amorphous Te0.53Sb0.27As0.2
functional: r²SCAN+rVV10
remark: a learned potential made the glass; its conductivities tend to be high
Cahill-Pohl minimum thermal conductivity at 300 K: 0.24 W/(m K)
Cahill-Pohl minimum thermal conductivity at high temperature: 0.25 W/(m K)
longitudinal speed of sound: 2.23 km/s
transverse speed of sound: 1.19 km/s